DFT results

GeSe2 (Fdd2), +2.4% biaxial strain in the (100) plane by DFT-r2SCAN => longest Se bond length in the first coordination shell 2.391 Å, lattice strain perpendicular to the (100) planes -1.412 %
TaFeNi₂ (P4/mmm) by SevenNet-l3i5 (machine-learned potential) => G_VRH 57.41 GPa, Young's modulus (Voigt–Reuss–Hill average) 159.6 GPa, elastic tensor component C11 274.6 GPa, elastic tensor component C12 220.7 GPa, elastic tensor component C13 204.5 GPa, elastic tensor component C33 371.8 GPa
C₆Al₂Cl₁₀N₂S₄ (P-1), under an applied pressure of 0.5 GPa by DD-RSH-CAM => computed E_g 2.35 eV
La₃Mg₄Y (P4/mmm) by DFT (LDA) => electronic density of states near the Fermi level (within about 0.2 eV) 1.024 states/eV per atom
RbB2VO6 (Pmn21) by PBE+U => enthalpy of formation -2.62 eV per atom
CdHg₃STe₃ (Amm2) by DFT-r2SCAN => longest S bond length in the first coordination shell 2.640 Å
ScNi₂TaO₆ (R3) by PET-OMat-S (machine-learned potential) (remark: without LO-TO splitting) => maximum zone-center phonon frequency (no LO-TO splitting) 754 cm^-1
Nb₅W (Cmmm) by DFT-PBEsol => average volume per atom 17.1 Å³ per atom